Computed values

| Compound | Space group | System | Theory | Remark | Result |
|---|---|---|---|---|---|
| rock-salt lutetium bismuthide | Fm-3m | Hf at the Lu position, dopant: Hf, 25% | DFT (PBEsol) | - | cell length a 6.057 angstrom; average bond length at the dopant site (6 nearest neighbors) 3.028 angstrom; per-atom volume change ΔV/V_0 -3.645 % |
| famatinite-type Cu₃AsSe₄ | - | Zn at the Cu position (site 1 of 2), 1/12 substitution | LAK | doubtful: it includes the strain energy of another functional's geometry | energy of substitution -0.77 eV |
| HfTaC₂(11-20) slab | R-3m | film thickness 6.3 Å | DFT (PBE) | - | vacuum work function 3.74 eV |
| Ge2PBr | Pmn21 | - | DFT (LDA) | - | atomic volume 21.7 Å³ per atom |
| Sc3AlIn2N6 | P31m | neutral Al-on-In antisite, 36-atom cell, from the pure elements | DFT (r2SCAN) | - | E_f -2.41 eV |
| AlGaO₃ | R-3 | - | DFT (PBE) | - | theoretical density 4.753 g/cm^3; average nearest-neighbor distance ⟨d_NN⟩ 1.893 angstrom; cell length a 4.965 angstrom; unit cell dimension c 14.21 angstrom; Al–neighbour distance averaged over the 6 closest atoms 1.944 angstrom; Ga–neighbour distance averaged over the 6 closest atoms 2.021 angstrom |
| Y2Sc3InN6 | Pm | neutral N vacancy (site 6 of 6), 36-atom cell, from the pure elements | DFT (PBE) | - | E_f 2.88 eV |
| Al3In2GaTe3Se3 | - | sheet | HSE06@PBE | doubtful | electron affinity χ 3.29 eV |
| MoTeSe | - | sheet | rSCAN | - | computed energy band gap 0.00 eV |
| rock-salt ZrC | Fm-3m | (001) surface, 9.3 Å film | DFT (r2SCAN) | - | average nearest-neighbor distance ⟨d_NN⟩ 2.299 angstrom; film thickness (nucleus to nucleus) 7.011 angstrom; min. internuclear distance 2.257 angstrom |
| Mg₃Sc | P6₃/mmc | - | DFT (LDA) | - | theoretical density 2.271 g/cm^3; average nearest-neighbor distance ⟨d_NN⟩ 3.085 angstrom; cell length a 6.316 angstrom; unit cell dimension c 4.989 angstrom; Sc–neighbour distance averaged over the 12 closest atoms 3.122 angstrom; Mg–neighbour distance averaged over the 12 closest atoms 3.125 angstrom |
| HfTi₂ | C2/m | - | DFT (PBEsol) | - | cell length a 5.130 angstrom; unit-cell parameter b 8.939 angstrom; unit cell dimension c 5.088 angstrom; theoretical density 8.265 g/cm^3; average nearest-neighbor distance ⟨d_NN⟩ 2.909 angstrom; conventional-cell β 109.2 degrees |
| MgBrI | P3m1 | sheet, 1L | PBE+D3(BJ) | - | cleavage energy 0.21 J/m2 |
| ordered InP₀.₅As₀.₅ | R-3m | Si at the As position, dopant: Si, 25% | r2SCAN+D3(BJ) | - | DOS within ~0.4 eV of E_F 0.424 states/eV per atom |
| ordered InTe₀.₅S₀.₅ | Pmn2₁ | - | DFT (PBE) | - | cell length a 4.243 angstrom; unit-cell parameter b 5.234 angstrom; unit cell dimension c 11.10 angstrom; theoretical density 5.245 g/cm^3; average nearest-neighbor distance ⟨d_NN⟩ 2.639 angstrom; min. internuclear distance 2.542 angstrom |
| CoNiSi₄ | Pmmn | - | DFT (PBEsol) | - | cell length a 3.762 angstrom; unit-cell parameter b 5.338 angstrom; unit cell dimension c 7.555 angstrom |